Calculated properties

## CsCl-type LaHg in Pm-3m
r²SCAN results
absolute value of the spin moment μ$_S$ at the La site (SOC included): 0.16 μ_B
total spin magnetization with SOC: 0.31 μB per formula unit

## YbCo$_3$ in R-3m, #166
r²SCAN results
absolute value of the spin moment μ$_S$ at the Yb site (SOC included): 0.10 μ_B
total spin magnetization with SOC: 4.71 μB per formula unit

## MnRh$_2$IrO$_8$ in Cmmm, #65
r2SCAN+U results
absolute value of the spin moment μ$_S$ at the Mn site (SOC included): 2.62 μ_B
absolute value of the spin moment μ$_S$ at the Rh site (SOC included): 0.17 μ_B
absolute value of the spin moment μ$_S$ at the Ir site (SOC included): 0.25 μ_B
total spin magnetization with SOC: 1.66 μB per formula unit

## MnPd$_9$Pt$_2$ in P4/mmm, #123
r²SCAN results
absolute value of the spin moment μ$_S$ at the Mn site (SOC included): 4.18 μ_B
absolute value of the spin moment μ$_S$ at the Pt site (SOC included): 0.22 μ_B
total spin magnetization with SOC: 6.92 μB per formula unit

## Ti$_6$TaFe$_5$ in Immm, #71
r²SCAN results
absolute value of the spin moment μ$_S$ at the Ta site (SOC included): 0.45 μ_B
total spin magnetization with SOC: 4.05 μB per formula unit

## Hf2Zr8MnSb5 in I422
r²SCAN results
absolute value of the spin moment μ$_S$ at the Mn site (SOC included): 3.63 μ_B

## U2Nb3Ge4 in Pnma
r²SCAN results
absolute value of the spin moment μ$_S$ at the U site (SOC included): 2.02 μ_B

## WCrIr$_2$ in Pmm2, #25
r²SCAN results
absolute value of the spin moment μ$_S$ at the Cr site (SOC included): 2.55 μ_B

## Ac$_3$WO$_7$ in Cmcm, #63
r2SCAN+U results
absolute value of the spin moment μ$_S$ at the W site (SOC included): 0.44 μ_B

## Tl$_5$CoCl$_8$ in I-4m2, #119
r2SCAN+U+rVV10 results
absolute value of the spin moment μ$_S$ at the Co site (SOC included): 2.82 μ_B

## RbUMoO$_6$ in Imma, #74
r2SCAN+U results
absolute value of the spin moment μ$_S$ at the Mo site (SOC included): 0.51 μ_B
total spin magnetization with SOC: 0.99 μB per formula unit

## Gd2WO6 in C2/c
r²SCAN results
absolute value of the spin moment μ$_S$ at the Gd site (SOC included): 6.81 μ_B

## Na$_2$UPu$_2$Se$_6$ in C2/m, #12
r2SCAN+rVV10 results
absolute value of the spin moment μ$_S$ at the U site (SOC included): 1.90 μ_B
absolute value of the spin moment μ$_S$ at the Pu site (SOC included): 4.62 μ_B
total spin magnetization with SOC: 11.58 μB per formula unit

## Sr$_2$MnIr$_3$Ge$_4$ in P-4m2, #115
r²SCAN results
absolute value of the spin moment μ$_S$ at the Mn site (SOC included): 3.62 μ_B

## NaAgPuCl$_5$ in C2/c, #15
r2SCAN+rVV10 results
absolute value of the spin moment μ$_S$ at the Pu site (SOC included): 4.54 μ_B
total spin magnetization with SOC: 4.86 μB per formula unit

## Li2SrPuCl8 in P2/m
r2SCAN+rVV10 results
absolute value of the spin moment μ$_S$ at the Pu site (SOC included): 3.65 μ_B
total spin magnetization with SOC: 3.84 μB per formula unit

## Hg$_3$NpSe$_2$Cl$_6$ in C2/m, #12
r2SCAN+rVV10 results
absolute value of the spin moment μ$_S$ at the Np site (SOC included): 2.71 μ_B
total spin magnetization with SOC: 2.87 μB per formula unit

## TiPtGa in P63/mmc
r²SCAN results
absolute value of the spin moment μ$_S$ at the Ti site (SOC included): 0.42 μ_B

## Yb$_2$(CN$_2$)$_3$ in R-3c, #167
r²SCAN results
absolute value of the spin moment μ$_S$ at the Yb site (SOC included): 0.78 μ_B
total spin magnetization with SOC: 1.82 μB per formula unit

## CoRe$_2$O$_8$ in P-3m1, #164
r2SCAN+U+rVV10 results
absolute value of the spin moment μ$_S$ at the Co site (SOC included): 2.62 μ_B
total spin magnetization with SOC: 3.00 μB per formula unit

## Fr$_2$LiPd$_3$F$_{12}$ in R-3m, #166
r²SCAN results
absolute value of the spin moment μ$_S$ at the Pd site (SOC included): 0.54 μ_B
total spin magnetization with SOC: 1.00 μB per formula unit

## VCoPt$_{14}$ in P4/mmm, #123
r²SCAN results
absolute value of the spin moment μ$_S$ at the V site (SOC included): 1.18 μ_B
absolute value of the spin moment μ$_S$ at the Co site (SOC included): 2.28 μ_B
total spin magnetization with SOC: 2.82 μB per formula unit

## Hf$_5$Fe$_4$Rh in P4/mmm, #123
r²SCAN results
absolute value of the spin moment μ$_S$ at the Fe site (SOC included): 1.22 μ_B

## Rb$_5$Pu$_2$F$_{12}$ in C2/m, #12
r2SCAN+U results
absolute value of the spin moment μ$_S$ at the Pu site (SOC included): 3.84 μ_B
total spin magnetization with SOC: 8.71 μB per formula unit